Simulation summary

Task: estimate the DFT-HSE06 result for TaLaSr2O6 (No. 12).
Answer: cell volume per atom 15.1 A^3/atom

Task: estimate the LAK result for LiCuIn2Te4 (I-4) (remark: doubtful: it includes the strain energy of another functional's geometry).
Answer: alloy formation enthalpy from the I-42d parent compounds CuInTe2 and LiInTe2 4.161 meV/atom

Task: estimate the DFT-HSE06 result for Mg4KSb3 (No. 166) (+1% biaxial strain in the (0001) plane) (remark: without LO-TO splitting).
Answer: top zone-centre optical mode 308 cm-1

Q: What does DFT-r2SCAN give for PbSc2RuO6 (R3) (+1% biaxial strain in the (0001) plane)?
A: The largest on-site spin moment is 1.285 μ_B, the E_strain is 2.011 meV/atom and the mean biaxial stress (tension positive) is 2.568 GPa.

Task: estimate the DFT (LDA) result for Al4Lu3Y (No. 229).
Answer: average DOS within approximately ±0.4 eV of the Fermi level 0.420 states/eV per atom and alloy formation enthalpy from the Pm-3m parent compounds YAl and LuAl 5.984 meV/atom

Q: What does DFT-PBEsol give for AgH3NI (No. 11)?
A: The static dielectric constant is 6.8.

Q: What does HSE12s give for GeSi5 (No. 119) (-3% uniaxial strain along [110])?
A: The computed lowest direct bandgap is 1.077 eV.

Task: estimate the r²SCAN+D3(BJ)-ATM result for IrKSe2 (No. 164).
Answer: directionally averaged hole effective mass (harmonic mean) 0.942 m₀

Task: estimate the DFT-HSE06 result for Zn4SSeTe2 (Cm) (-3% uniaxial strain along [010]).
Answer: computed E_gap 1.18 eV

Experiment gives SnO2 (tetragonal, P42/mnm) a formation enthalpy of -580.7 kJ/mol (298 K).
Q: What does SevenNet-0 (machine-learned potential) give for stannic oxide (SnO2) (No. 62)?
A: The formation energy from the elements is -1.55 eV atom⁻¹.

Task: estimate the optPBE-vdW result for V2MgI6 (No. 12).
Answer: formation energy from the elements -1.01 eV atom⁻¹

Q: What does DFT-r2SCAN give for Zn2Sn3Mg3O8 (No. 99)?
A: The cell volume per atom is 12.8 A^3/atom.

Q: What does DFT-r2SCAN give for potassium palladium(II) chloride (K2PdCl4) (No. 123)?
A: The C33 is 26.39 GPa, the C44 is 8.23 GPa, the Poisson's ratio (Hill) is 0.252, the longitudinal sound velocity v_l (polycrystalline) is 3.225 km/s, the aggregate shear-wave velocity V_S is 1.857 km/s and the Debye temperature from elastic wave velocities is 199.7 K.

Task: estimate the DFT-PBEsol result for W3Ta (No. 71) (+1% biaxial strain in the (001) plane).
Answer: lowest zone-centre optic mode frequency (negative when imaginary) 150.9 cm-1

Q: What does PET-OMat-S (machine-learned potential) give for GaZnSrBa (No. 160)?
A: The polycrystalline shear modulus in the Voigt-Reuss-Hill approximation is 4.06 GPa, the Young's modulus (Voigt–Reuss–Hill average) is 11.38 GPa, the C11 is 33.07 GPa, the C12 is 12.29 GPa, the C13 is 15.78 GPa and the C33 is 21.69 GPa.

Q: What does PET-OMat-S (machine-learned potential) give for CrCoF6 (No. 148) (on the lattice of CoWF6)?
A: The lowest zone-centre optic mode frequency (negative when imaginary) is -44.02 cm-1.